Relaxed structures from a DFT study of the reaction O-H* + SiH2Cl2 → O-SiH2Cl* + HCl (first ligand exchange) on amorphous InGaZnO4 with 6.9 OH per nm²

They can include metastable forms, forms that only their symmetry keeps from distorting, and reference structures, such as a clean host or a free molecule. Many lattices were held, and may come from another functional. Learned potentials proposed many of the starting structures, and made any amorphous part.

A slab (1 Cl, 12 Ga, 15 H, 12 In, 55 O, 1 Si and 12 Zn atoms), relaxed in r2SCAN+rVV10 with the first 49 atoms held:
108
Lattice="10.829 0 0 0.3179 10.7511 0 0 0 27.5" pbc="T T F"
H 6.159 1.301 6.038
H 9.985 6.903 6
O 6.706 1.677 6.732
H 1.832 8.44 6.737
O 10.09 6.826 6.95
O 8.868 9.608 7.05
H 6.772 5.285 7.134
O 2.513 8.651 7.381
H 3.297 10.146 7.561
Zn 3.717 7.121 7.902
Zn 6.086 3.032 8.03
O 6.423 4.947 7.963
O 2.601 5.678 8.016
In 7.698 0.346 8.124
Zn 0.766 6.134 8.088
Ga 9.493 8.29 8.071
O 3.888 10.652 8.162
O 5.386 7.717 8.442
O 4.489 2.702 9.114
O 0.259 7.92 9.051
O 1.716 3.176 9.243
Zn 1.709 9.127 9.236
Ga 4.83 9.322 9.173
O 7.258 2.042 9.269
In 2.622 1.39 9.402
H 9.552 5.044 9.396
O 10.501 5.272 9.447
O 8.415 7.617 9.45
O 6.345 10.305 9.376
In 3.377 4.463 9.578
In 6.727 6.307 9.645
O 9.246 10.39 9.787
O 0.994 0.127 9.881
O 3.435 8.628 10.243
In 5.629 1.426 10.6
O 8.09 4.944 10.619
O 4.987 5.459 10.582
Ga 10.218 0.599 10.681
O 9.913 2.411 10.734
Zn 8.079 2.971 10.749
In 10.23 7.105 10.838
In 7.68 9.351 10.783
In 0.573 3.853 10.89
O 3.678 0.929 11.12
O 2.184 5.177 11.183
Zn 4.381 7.154 11.381
O 6.286 7.765 11.385
O 6.467 2.804 11.964
Zn 2.419 8.978 11.968
O 0.557 8.512 11.887
O 6.587 0.074 11.978
O 1.54 2.361 12.124
O 10.404 5.538 12.217
Zn 5.665 4.568 12.294
Ga 8.677 4.98 12.443
O 9.954 0.346 12.533
O 8.758 8.306 12.487
Ga 2.895 1.19 12.875
O 3.311 7.321 12.909
Ga 7.087 7.536 13.074
Ga 10.276 9.338 13.109
O 8.904 3.301 13.217
O 7.174 5.708 13.23
In 2.305 5.431 13.28
O 3.048 10.103 13.328
In 10.751 2.182 13.457
In 6.549 1.264 13.61
O 4.246 4.582 13.643
O 4.456 1.642 13.897
O 6.015 8.455 14.22
Zn 4.096 8.615 14.18
O 1.619 1.324 14.463
O 0.969 4.069 14.535
Ga 4.723 3.242 14.786
O 1.334 6.612 14.824
O 10.772 9.603 14.871
O 6.604 2.948 15.042
Ga 8.408 3.39 15.03
O 7.442 0.015 15.057
Zn 1.882 10.288 15.211
H 1.871 7.293 15.291
O 9.742 2.134 15.476
O 9.124 4.996 15.557
Zn 9.218 0.323 15.749
O 2.891 8.689 15.748
Ga 6.909 9.233 15.65
Ga 0.24 5.374 15.757
O 8.247 8.001 15.953
In 1.491 2.548 16.113
O 3.61 3.144 16.3
Zn 10.255 8.473 16.367
Cl 4.849 6.101 16.547
H 3.442 8.813 16.536
Ga 8.565 6.356 16.699
H 3.655 3.972 16.801
O 5.615 9.477 16.911
O 1.415 0.668 17.038
O 10.387 6.693 17.007
O 0.983 4.286 17.195
H 5.545 10.398 17.181
O 10.024 10.145 17.421
H 0.62 0.417 17.535
H 0.533 4.358 18.043
O 7.475 5.737 18
H 9.368 10.094 18.123
Si 5.925 5.954 18.333
H 5.371 4.767 19.019
H 5.634 7.198 19.071

A slab (1 Cl, 12 Ga, 15 H, 12 In, 55 O, 1 Si and 12 Zn atoms), relaxed in r2SCAN+rVV10 with the first 49 atoms held:
108
Lattice="10.829 0 0 0.3179 10.7511 0 0 0 27.5" pbc="T T F"
H 6.159 1.301 6.038
H 9.985 6.903 6
O 6.706 1.677 6.732
H 1.831 8.44 6.737
O 10.09 6.826 6.95
O 8.868 9.608 7.05
H 6.772 5.285 7.134
O 2.513 8.651 7.381
H 3.297 10.146 7.561
Zn 3.717 7.121 7.902
Zn 6.086 3.032 8.03
O 6.423 4.947 7.963
O 2.601 5.678 8.016
In 7.698 0.346 8.124
Zn 0.766 6.134 8.088
Ga 9.493 8.29 8.071
O 3.888 10.652 8.162
O 5.386 7.717 8.442
O 4.489 2.702 9.114
O 0.259 7.92 9.051
O 1.716 3.176 9.243
Zn 1.709 9.127 9.236
Ga 4.83 9.322 9.173
O 7.258 2.042 9.269
In 2.622 1.39 9.402
H 9.552 5.044 9.396
O 10.501 5.272 9.447
O 6.345 10.305 9.376
O 8.415 7.617 9.45
In 3.377 4.463 9.578
In 6.727 6.307 9.645
O 9.246 10.389 9.787
O 0.994 0.127 9.881
O 3.435 8.629 10.243
In 5.629 1.426 10.6
O 8.09 4.944 10.619
O 4.987 5.459 10.582
Ga 10.218 0.599 10.681
O 9.913 2.411 10.734
Zn 8.079 2.971 10.749
In 10.23 7.105 10.838
In 7.68 9.351 10.783
In 0.573 3.853 10.89
O 3.678 0.929 11.12
O 2.184 5.177 11.183
Zn 4.381 7.154 11.381
O 6.287 7.765 11.385
O 6.467 2.804 11.964
Zn 2.419 8.977 11.968
O 0.555 8.515 11.888
O 6.576 0.067 11.974
O 1.546 2.359 12.123
O 10.399 5.529 12.213
Zn 5.656 4.57 12.3
O 9.965 0.346 12.535
Ga 8.674 4.97 12.451
O 8.754 8.308 12.497
Ga 2.909 1.189 12.878
O 3.318 7.319 12.911
Ga 7.084 7.533 13.073
Ga 10.276 9.34 13.12
O 8.899 3.282 13.215
O 7.164 5.705 13.222
In 2.305 5.43 13.282
O 3.06 10.097 13.338
In 10.764 2.184 13.461
In 6.594 1.287 13.586
O 4.258 4.598 13.685
O 4.487 1.643 13.864
Zn 4.104 8.611 14.176
O 6.021 8.441 14.259
O 1.637 1.327 14.467
O 1.014 4.067 14.537
Ga 4.75 3.229 14.782
O 1.261 6.629 14.758
O 7.556 0.007 14.948
O 10.795 9.596 14.879
O 6.624 2.932 15.05
Ga 8.424 3.397 15.041
H 1.801 7.326 15.203
Zn 1.896 10.293 15.212
O 9.772 2.154 15.484
O 9.141 5.027 15.47
Ga 7.008 9.275 15.587
Ga 0.226 5.379 15.739
O 2.838 8.631 15.702
Zn 9.284 0.337 15.758
O 8.273 8.017 15.975
In 1.524 2.572 16.112
O 3.663 3.147 16.316
Zn 10.263 8.459 16.378
H 3.207 8.559 16.591
Ga 8.528 6.328 16.683
O 5.836 9.774 16.901
O 1.491 0.679 17.041
H 4.107 2.693 17.042
O 10.362 6.676 17.008
O 0.916 4.269 17.181
O 10.066 10.148 17.424
H 0.712 0.431 17.564
O 7.343 5.537 17.765
H 0.462 4.339 18.026
H 6.599 6.098 18.012
H 9.416 10.107 18.132
Si 5.612 9.309 18.41
Cl 4.533 7.521 18.451
H 6.875 9 19.127
H 4.79 10.281 19.156
